Computed values

crystal; case; functional; remark; quadrupole coupling C_Q of ¹⁷O [MHz]; field-gradient asymmetry η
amorphous Ga-Zn oxide (Ga:Zn = 1:1); "O atom (bonded to 2 Ga and 1 Zn; 3.16 Å from the defect) at an O vacancy holding two H (charge +2; as one H on metal and a hydroxyl; the missing O was bonded to 2 Ga and 1 Zn; nearest metals Ga at 1.9 Å, Ga at 1.9 Å, Ga at 3.5 Å, Zn at 3.8 Å and Ga at 3.8 Å)"; r2SCAN meta-GGA; "such values missed their lab check; a learned potential made the glass; includes a lasting rearrangement of the glass"; 6.52; 0.43